First-principles data

- orthorhombic Ca₂MnWN₄ (Pmn2₁, no. 31), neutral Mn_Ca center, supercell of 32 atoms: HSE06 hybrid DFT mean outward relaxation of the nearest neighbours around the defect -0.166 Å, maximum atomic displacement in the host lattice 0.219 Å
- tetragonal NbIn (I4/mmm, no. 139), neutral Nb_In center, supercell of 24 atoms: r2SCAN meta-GGA mean outward relaxation of the nearest neighbours around the defect -0.069 Å, maximum atomic displacement in the host lattice 0.242 Å
- tetragonal BaPdGa₆ (P4/mmm, no. 123), neutral v_Ga center (next to 5 Ga), supercell of 32 atoms: r2SCAN meta-GGA mean outward relaxation of the nearest neighbours around the defect -0.017 Å, maximum atomic displacement in the host lattice 0.100 Å
- trigonal TaMoS₃Se (P3m1, no. 156), neutral v_Mo center (next to 3 S and 3 Se), supercell of 36 atoms: r²SCAN+rVV10 mean outward relaxation of the nearest neighbours around the defect 0.055 Å, maximum atomic displacement in the host lattice 0.204 Å
- orthorhombic W₂Mo₂Ir₃Pt (Pmm2, no. 25), neutral v_W center, supercell of 32 atoms: r2SCAN meta-GGA mean outward relaxation of the nearest neighbours around the defect -0.027 Å, maximum atomic displacement in the host lattice 0.109 Å
- monoclinic Pt₂NiAgCu₈ (P2/m, no. 10), neutral v_Cu center (site 3 of 5), supercell of 24 atoms: r2SCAN meta-GGA mean outward relaxation of the nearest neighbours around the defect -0.019 Å, maximum atomic displacement in the host lattice 0.082 Å
- tetragonal ordered Ta₀.₅Nb₂.₅Ir (P4̄m2, no. 115), neutral Ir_Ta center, supercell of 32 atoms: r2SCAN meta-GGA mean outward relaxation of the nearest neighbours around the defect -0.009 Å, maximum atomic displacement in the host lattice 0.055 Å
- rhombohedral Li₂SiTeO₆ (R3, no. 146), neutral v_Si center, supercell of 70 atoms: r2SCAN meta-GGA mean outward relaxation of the nearest neighbours around the defect 0.298 Å, maximum atomic displacement in the host lattice 0.405 Å
- tetragonal MgLa₂Ni₄Sb₃ (P4̄m2, no. 115), neutral Mg_Sb center (5-fold site), supercell of 30 atoms: r2SCAN meta-GGA mean outward relaxation of the nearest neighbours around the defect 0.169 Å, maximum atomic displacement in the host lattice 0.277 Å
- cubic Nb₃Ru (Pm3̄n, no. 223), neutral v_Nb center, supercell of 32 atoms: r2SCAN meta-GGA mean outward relaxation of the nearest neighbours around the defect -0.036 Å, maximum atomic displacement in the host lattice 0.314 Å
- tetragonal Rh₅Pt₂ (I4/mmm, no. 139), neutral v_Rh center (site 1 of 3), supercell of 35 atoms: r2SCAN meta-GGA mean outward relaxation of the nearest neighbours around the defect -0.022 Å, maximum atomic displacement in the host lattice 0.035 Å
- tetragonal Ni₉CuSi₂ (P4/mmm, no. 123), neutral v_Ni center (site 2 of 4), supercell of 48 atoms: DFT (PBEsol) mean outward relaxation of the nearest neighbours around the defect -0.041 Å, maximum atomic displacement in the host lattice 0.094 Å
- monoclinic WMo₃Se₂Te₆ (Cm, no. 8), neutral Mo_Te center (site 5 of 6), supercell of 24 atoms: r²SCAN+rVV10 mean outward relaxation of the nearest neighbours around the defect -0.167 Å, maximum atomic displacement in the host lattice 0.195 Å
- tetragonal ordered PbS₀.₅Se₀.₅ (P4/nmm, no. 129), neutral Se_Pb center (next to 5 S and 1 Se), supercell of 32 atoms: r2SCAN meta-GGA mean outward relaxation of the nearest neighbours around the defect 0.102 Å, maximum atomic displacement in the host lattice 0.265 Å
- monoclinic Cd₃ZnSe₂Te₂ (Pm, no. 6), neutral v_Te center (next to 2 Cd and 2 Zn), supercell of 32 atoms: r2SCAN meta-GGA mean outward relaxation of the nearest neighbours around the defect -0.103 Å, maximum atomic displacement in the host lattice 1.008 Å
- monoclinic Ba₂UCu₂S₅ (C2/m, no. 12), neutral v_Cu center, supercell of 30 atoms: DFT (PBEsol) mean outward relaxation of the nearest neighbours around the defect 0.051 Å, maximum atomic displacement in the host lattice 0.117 Å
- orthorhombic Cs₂ZrSe₃ (Cmcm, no. 63), neutral v_Zr center, supercell of 24 atoms: HSE06 hybrid DFT mean outward relaxation of the nearest neighbours around the defect -0.262 Å, maximum atomic displacement in the host lattice 1.466 Å
- MgNiAu6 (P4/mmm), neutral Au-on-Ni antisite, 32-atom cell: r2SCAN meta-GGA mean outward relaxation of the nearest neighbours around the defect 0.061 Å, maximum atomic displacement in the host lattice 0.066 Å
- Y2ZrZn3 (P-3m1), neutral Zr-on-Zn antisite (8-fold site), 36-atom cell: r2SCAN meta-GGA mean outward relaxation of the nearest neighbours around the defect 0.075 Å, maximum atomic displacement in the host lattice 0.205 Å
- tetragonal Ru₃CuAl₄ (P4/mmm, no. 123), neutral v_Ru center (site 3 of 3), supercell of 32 atoms: r2SCAN meta-GGA mean outward relaxation of the nearest neighbours around the defect -0.004 Å, maximum atomic displacement in the host lattice 0.091 Å
- orthorhombic WAl₃ (Pmm2, no. 25), neutral v_W center, supercell of 32 atoms: r2SCAN meta-GGA mean outward relaxation of the nearest neighbours around the defect 0.003 Å, maximum atomic displacement in the host lattice 0.069 Å
- tetragonal Sc₂HfIn₃ (P4/mmm, no. 123), neutral v_In center (next to 4 In and 8 Sc), supercell of 24 atoms: r2SCAN meta-GGA mean outward relaxation of the nearest neighbours around the defect -0.034 Å, maximum atomic displacement in the host lattice 0.082 Å
- orthorhombic Zr₃AlO (Cmcm, no. 63), neutral v_O center, supercell of 30 atoms: r2SCAN meta-GGA mean outward relaxation of the nearest neighbours around the defect 0.024 Å, maximum atomic displacement in the host lattice 0.109 Å
- Ba3Pd2Ag7 (C2/m), neutral Pd-on-Ag antisite (6-fold site), 36-atom cell: DFT (PBEsol) mean outward relaxation of the nearest neighbours around the defect -0.011 Å, maximum atomic displacement in the host lattice 0.048 Å